1. amorphous SiO2 with 4.1 OH per nm², tetrakis(dimethylamido)hafnium adsorbed on a full inhibitor layer of 2,2,6,6-tetramethyl-3,5-heptanedione (enol) (bound by Hthd + OH* → C11H19O2* + H2O; 1.4 per nm²), 1.45 nm² cell, gas at 10 Pa: transition-state theory on rev-vdW-DF2//r2SCAN+rVV10 (remark: not checked against measurements; one patch of a glass that a learned potential made; the reference layer relaxed to a lower form; the slab has a lower form; with estimated vibrations) log10 of the equilibrium site occupancy (fraction of sites) by the intact molecule at 250 °C, neglecting reactions -8.7
2. loss of one H atom from adsorbed NH2N to the Ni(111) surface, leaving NHN* and H*: rev-vdW-DF2 length of the breaking N-H bond in the transition state 1.43 angstrom, magnitude of the TS imaginary frequency with the slab atoms held fixed 1317 cm-1, q_Bader(ads) at the TS -0.57 e, zero-point energy contribution to the forward activation barrier -0.20 eV
3. diamond cubic silicon in Fd-3m, substitutional arsenic neighboring carbon at an interstitial site, net spin moment: 1 μB for charge 0, 0 μB for charge -1: r2SCAN + one-dimensional multiphonon theory with HSE06 coupling (remark: it has rearranged away from the named sites; from an extrapolated curve; other routes probably dominate; such values missed their lab check badly, and real capture can be far faster) direct non-radiative multiphonon capture cross-section for holes at 300 K, defect initially in charge state -1 1.2e-20 cm²
4. the gas-phase reaction Ru(C2H5)Cp(CO) + SiF(OH)(OSiH3)2 → RuH(OSiF(OSiH3)2)(C2H5)Cp(CO), second reactant: a molecular model of a silanol beside a fluoride; surface modeled: silica: ωB97X-D3(BJ) (remark: a species has a lower, rearranged form) distance in the product between the formerly bonded H and O atoms 2.31 angstrom, Mayer bond index for the cleaved H-O bond in the product 0.00, d(Ru–H) of the new bond in the product 1.58 angstrom, product Mayer bond order for the newly created Ru–H bond 0.77, d(Ru–O) of the new bond in the product 2.06 angstrom, product Mayer bond order for the newly created Ru–O bond 0.55